DFT results

We ran r²SCAN on tetragonal Mg2Pb2SSe3 (No. 99) (+1.5% (110) biaxial strain) and found that its calculated electronic band gap is 1.3 eV.

We ran PET-OMat-S (machine-learned potential) on monoclinic Pd4FeMn3 (No. 10) (+1% equibiaxial strain in (001), other strain components zero) and found that its energy difference ΔE with respect to the unstrained lattice is 2.613 meV atom⁻¹ and its mean in-plane stress σ∥ (positive = tensile) is 2.776 GPa.

We ran r2SCAN-L on orthorhombic AlWO4 (No. 65) (+1.5% (001) biaxial strain) and found that its mean density of states in a window of roughly ±0.2 eV centred on EF is 0.183 states/eV per atom, its energy difference ΔE with respect to the unstrained lattice is 6.544 meV atom⁻¹ and its mean in-plane stress σ∥ (positive = tensile) is 7.468 GPa.

We ran PBEsol on Fe6SiN2 (P-31m) (at 15 GPa) and found that its magnetic moment is 0.9 μB/atom.